rhombohedral Hf₅N₈Si in R3̄m, No. 166 by MACE-MPA-0 (machine-learned potential) => atomic volume 12.4 Å³/atom
orthorhombic GeO₆Si₂ in C222, No. 21, +3% isotropic strain within the (010) plane by PBEsol => longest Si–neighbour distance in the first coordination sphere 1.634 Å, lattice strain perpendicular to the (010) planes -3.751 %
rhombohedral MgS₅Zn₄ in R3m, No. 160 by PBE+D4 => conduction-band effective mass 0.18 m₀
ScTaNb2Mn2 in Imm2, -1% biaxial strain in the (001) plane by SevenNet-0 (machine-learned potential) => total energy per atom referenced to zero strain 1.392 meV per atom, avg. in-plane stress (+ = tension) -1.259 GPa
tetragonal CuO₆Pb₂Te in I4/m, No. 87, +2% isotropic strain within the (001) plane by r2SCAN+rVV10 => net spin moment 0.10 μB per atom
trigonal AlIn₂Sb₃ in P3m1, No. 156 by PBE (remark: without LO-TO splitting) => maximum zone-center phonon frequency (no LO-TO splitting) 300 cm⁻¹
cubic AgCoMnSn in F4̄3m, No. 216 by SCAN (remark: doubtful) => atomic volume 16.1 Å³/atom
orthorhombic MoSe₄Te₄W₃ in Pmm2, No. 25, +3% isotropic strain within the (010) plane by PBE+D3(BJ) => conduction-band effective mass 0.49 m₀
hexagonal CoCr₆Mo in P6̄m2, No. 187, in the MoRe₆Co lattice by PBE (remark: doubtful) => DOS within ~0.2 eV of EF 1.903 states/eV per atom
trigonal BiGa₂LaO₆ in P3̄m1, No. 164, in the LaBiAl₂O₆ lattice by PBEsol => calculated electronic band gap 2.07 eV
trigonal AlN₂Sc in P3m1, No. 156, -3% isotropic strain within the (0001) plane by PBE => frequency of the lowest Γ-point optical mode (negative values denote imaginary frequencies) 178.9 cm⁻¹, average ε∞ 5.841
orthorhombic KO₆ScSn₂ in Amm2, No. 38 by r2SCAN => E_f -2.20 eV per atom
tetragonal CaInP₂Rb in P4̄m2, No. 115, +1.2% isotropic strain within the (001) plane by PBEsol => frequency of the lowest Γ-point optical mode (negative values denote imaginary frequencies) 45.52 cm⁻¹
monoclinic As₃In₅PSb in Cm, No. 8 by PET-MAD-S 1.6 (machine-learned potential) => Debye temperature (elastic) 231.2 K
hexagonal C₂NbTa in P6̄m2, No. 187, at 3 GPa by PET-OMat-S (machine-learned potential) => atomic volume 11.2 Å³/atom
tetragonal AgCo₂Pd₂Si₅ in P4mm, No. 99 by WC => DOS within ~0.2 eV of EF 0.511 states/eV per atom
simple cubic bismuth in Pm3̄m, No. 221 by PBE => bulk modulus 46 GPa; vs lab value: Bi (I, R-3m): bulk modulus = 31.5 GPa
TiSi4C4Sn in P3m1 by PBE => atomic volume 13.4 Å³/atom
tetragonal FeNiPt₂ in P4/mmm, No. 123, uniaxial strain ∥ [001]: -1.2% by MACE-MPA-0 (machine-learned potential) => atomic volume 13.8 Å³/atom
Ti3Pb in P63/mmc, +1.2% biaxial strain in the (0001) plane by EAM (force field) => total energy per atom referenced to zero strain 1.596 meV per atom, avg. in-plane stress (+ = tension) 0.931 GPa
cubic CsPbF3 in Pm-3m, -2% biaxial strain in the (001) plane by MACE-MPA-0 (machine-learned potential) => total energy per atom referenced to zero strain 5.616 meV per atom, avg. in-plane stress (+ = tension) -1.990 GPa
trigonal Ga₄Se₃Te in P3m1, No. 156, +1.6% isotropic strain within the (0001) plane by PET-OMat-S+D3(BJ) (machine-learned potential) => atomic volume 26.2 Å³/atom
rhombohedral AgAlCu₂ in R3̄m, No. 166 by PBE => atomic volume 14.1 Å³/atom
TiNbTa2Si8 in C222 by PBE => a 4.807 Å, b-axis length 8.397 Å, unit-cell parameter c 17.35 Å, D_calc 6.898 g/cm³, mean distance to the closest neighbouring atom 2.551 Å, shortest Ti–neighbor distance in the first coordination shell 2.575 Å
platinum diselenide, two-dimensional crystal by PW91 => ionisation energy 5.77 eV
tetragonal Al₅CuNi₃Ru in P4mm, No. 99, [100]–[001] shear strain: +2.4% by LDA => DOS within ~0.2 eV of EF 0.326 states/eV per atom
monoclinic GeN₂OSi in Cm, No. 8, uniaxial strain ∥ [010]: +3% by PBE => atomic volume 13.3 Å³/atom
trigonal GdLaO₂Te in P3m1, No. 156 by PBE => D_calc 7.090 g/cm³, mean distance to the closest neighbouring atom 2.515 Å, a 4.067 Å, unit-cell parameter c 7.452 Å, mean bond length between the Te site and its 12 nearest neighbours 3.476 Å
orthorhombic GeMoSi₃Zr in Amm2, No. 38, uniaxial strain ∥ [100]: -2.25% by LDA => DOS within ~0.2 eV of EF 0.395 states/eV per atom
hexagonal ReS₂Te₂Zr in P6̄m2, No. 187, in the MoReS₂Te₂ lattice by optB88-vdW => DOS within ~0.2 eV of EF 0.947 states/eV per atom
monoclinic HfN₆Zr₅ in C2/m, No. 12 by PBEsol => a 5.565 Å, b-axis length 9.644 Å, unit-cell parameter c 5.563 Å, D_calc 8.478 g/cm³, mean distance to the closest neighbouring atom 2.251 Å, cell angle beta (conventional cell) 109.5 deg
MnPtSb in F-43m by LDA => frequency of the lowest Γ-point optical mode (negative values denote imaginary frequencies) 175.2 cm⁻¹